Computed values

When a Cᵢ⁰ center in cubic Sc₂AgGa in Fm3̄m (pure-element reservoirs, 32-atom supercell) is calculated with vdW-DF (remark: doubtful: it includes the strain energy of another functional's geometry), the E_f is 0.4 eV.
When a Va_Fe⁰ center in cubic Mg₂FeH₆ in Fm3̄m (pure-element reservoirs, 36-atom supercell) is calculated with LDA (remark: doubtful: it includes the strain energy of another functional's geometry), the E_f is 6.9 eV.
When tetragonal MoIr (101) in P4/mmm (8.9 Å thick) is calculated with PBEsol, the work function Φ is 5.1 eV.
We ran r²SCANh on In substituting for Ga (site 1 of 3) in Ga3Al3AsSb5 in Pm (1 in 6) and found that its calculated maximum gap around the Fermi energy is 1.103 eV and its calculated energy of the lowest unoccupied state relative to the highest occupied state is 1.103 eV.
When orthorhombic KGa (010) in Pnma (8.9 Å thick) is calculated with HSE06 (remark: doubtful: the k-points may have missed a band edge, or a crossing of bands), the electron affinity is 2.3 eV.
When tetragonal ScRhCu₂ in I4/mmm is calculated with HSEsol, the calculated band-gap energy is 0.0 eV.
We ran LAK on a neutral Ti interstitial in HfTi3Ga2 in Pmc21 (24-atom cell, from the pure elements) (remark: doubtful: it includes the strain energy of another functional's geometry) and found that its E_f is 3.3 eV.
When Br substituting for Cl in EuBi2O4Cl in P4/mmm (1 in 4) is calculated with PBEsol, the lattice parameter a is 3.877 Å, the c is 8.967 Å, the mean dopant–neighbour distance over the 20 closest atoms is 3.575 Å and the volume change per atom is 1.013 %.
When orthorhombic FeCo₅Al₆ (010) in Cmmm (12.0 Å thick) is calculated with HSE06, the calculated band-gap energy is 0.0 eV.
We ran MACE-MPA-0 (machine-learned potential) on tetragonal Mn₃CoFe₆Ni₆ in I4mm and found that its volume is 12 A^3/atom.
We ran r2SCAN on rhombohedral Pb₄SnSe₄Te (112̄0) in R3̄m (8.7 Å thick) and found that its average distance from each atom to its closest neighbor is 2.852 Å, its film thickness measured between the outermost atomic centers is 7.053 Å and its min. internuclear distance is 2.746 Å.
We ran PET-OMat-S (machine-learned potential) on orthorhombic Cu₂CaSiTe₄ in Fmm2 and found that its volume is 30 A^3/atom.
We ran PBEsol on a F_O center (site 1 of 4) in orthorhombic SrSnO₃ in C222₁ (1 of 24 replaced) and found that its substitution energy E_sub is 0.2 eV.
When the (010) surface of NaPSe3 in C2/m (11.5 Å film) is calculated with r2SCAN, the calculated smallest valence-to-conduction band gap at the same k-point is 1.593 eV.
We ran r2SCAN on Sb substituting for Pt in L12 Pt3In in Pm-3m (1 in 24) and found that its lattice parameter a is 4.032 Å, its mean dopant–neighbour distance over the 12 closest atoms is 2.873 Å and its volume change per atom is 1.310 %.
When hexagonal Zr₃Ti₃GeSi₂ (101̄0) in P6̄2m (18.2 Å thick) is calculated with WC (remark: doubtful: it includes the strain energy of another functional's geometry), the surface energy σ is 2.6 J/m2.